Calculated properties

[ωB97M-V/SMD//B3LYP-D4 with no outer waters] aqueous [CeF2(OH)(H2O)2], distorted trigonal bipyramidal, doublet: HOMO eigenvalue = -7.996 eV, energy of the lowest unoccupied molecular orbital (which may be diffuse) = 0.405 eV, ΔG_solv (implicit solvent) = -260.1 kJ/mol, net dipole moment = 15.48 D
[ωB97M-V/SMD//B3LYP-D4 with no outer waters] [VOF(OH)2] (solvent: water), tetrahedral configuration, multiplicity 1: HOMO eigenvalue = -12.047 eV, energy of the lowest unoccupied molecular orbital (which may be diffuse) = -0.492 eV, ΔG_solv (implicit solvent) = -49.9 kJ/mol, net dipole moment = 3.19 D
[ωB97M-V/SMD//B3LYP-D4 with no outer waters] [IrCl4(H2O)2]⁻(aq), octahedral, S = 0: HOMO eigenvalue = -8.541 eV, energy of the lowest unoccupied molecular orbital (which may be diffuse) = 0.638 eV, ΔG_solv (implicit solvent) = -268.0 kJ/mol, dipole moment relative to the centre of mass = 10.13 D
[ωB97M-V/SMD//B3LYP-D4 with no outer waters] [Si(C7H4O3)(OH)3]⁻(aq), trigonal bipyramidal, singlet, ligand bound by 1 carboxyl O and 1 phenolic O; ligand, in any protonation state: salicylate: HOMO eigenvalue = -8.688 eV, energy of the lowest unoccupied molecular orbital (which may be diffuse) = 0.786 eV, ΔG_solv (implicit solvent) = -261.2 kJ/mol, dipole moment relative to the centre of mass = 10.98 D
[ωB97M-V/SMD//B3LYP-D4 with no outer waters] [Cd(C5H7O2)(H2O)5]⁺ cation in water, pentagonal bipyramidal, singlet, ligand bound by 2 carbonyl O; ligand, in any protonation state: acetylacetonate: HOMO eigenvalue = -8.681 eV, energy of the lowest unoccupied molecular orbital (which may be diffuse) = 0.409 eV, ΔG_solv (implicit solvent) = -296.5 kJ/mol, dipole moment relative to the centre of mass = 6.11 D
[ωB97M-V/SMD//B3LYP-D4 with no outer waters] aqueous [MoO2F3(H2O)]⁻, distorted octahedral, singlet: HOMO eigenvalue = -10.999 eV, energy of the lowest unoccupied molecular orbital (which may be diffuse) = -0.029 eV, ΔG_solv (implicit solvent) = -272.1 kJ/mol, dipole moment relative to the centre of mass = 5.76 D
[ωB97M-V/SMD//B3LYP-D4 with no outer waters] C6H8NO6⁻ in aqueous solution, singlet, protonated at amine N and carboxyl O; ligand, in any protonation state: nitrilotriacetate: HOMO eigenvalue = -9.906 eV, energy of the lowest unoccupied molecular orbital (which may be diffuse) = 0.890 eV, ΔG_solv (implicit solvent) = -372.6 kJ/mol, dipole moment relative to the centre of mass = 18.76 D
[ωB97M-V/SMD//B3LYP-D4 with no outer waters] [Cd(HO2)(H2O)5]⁺ cation in water, octahedral, singlet, ligand bound by 1 O, protonated at O; ligand, in any protonation state: peroxide (remark: a structure keeps a stray imaginary mode): HOMO eigenvalue = -9.189 eV, energy of the lowest unoccupied molecular orbital (which may be diffuse) = 0.360 eV, ΔG_solv (implicit solvent) = -369.0 kJ/mol, dipole moment relative to the centre of mass = 7.43 D